Formula & Space group & Method & Remark & SnCdSSe–SnCdSTe mixing energy (Pmmn endmembers as reference) [meV per atom] \\
\hline
ordered SnCdSTe$_{0.75}$Se$_{0.25}$ & Fmm2 & MACE-MPA-0 (machine-learned potential) & doubtful: the cell and its end members may not have kept one structure & 1.177 \\